Calculated properties

zincite (zinc oxide), copper-on-zinc substitution complexed with hydrogen in an interstitial position, charge +1, spin 1/2, about Cs symmetry, nucleus: Zn with 4 O at 1.97 to 2.02 Å, 3.56 Å from the atom with the most spin by DD-PBE0 on HSE06 geometries (remark: the isotropic part lacks core polarization) -> ⁶⁷Zn Fermi contact parameter a 0.68 MHz, ⁶⁷Zn anisotropic hyperfine constant b (A∥ = a + 2b) 0.70 MHz
IGZO in P2/m, nitrogen-on-oxygen substitution complexed with a silicon-on-gallium substitution, Ga and Zn ordered in rows, charge +1, spin 1/2, on the O site with 2 Ga and 2 Zn at a mean 2.03 Å, about C1 symmetry, nucleus: Zn with 3 O at 1.97 to 2.00 Å and 1 N at 2.04 Å, 2.04 Å from the atom with the most spin by DD-PBE0 on HSE06 geometries (remark: the isotropic part lacks core polarization) -> ⁶⁷Zn Fermi contact parameter a -20.1 MHz, ⁶⁷Zn anisotropic hyperfine constant b (A∥ = a + 2b) -1.07 MHz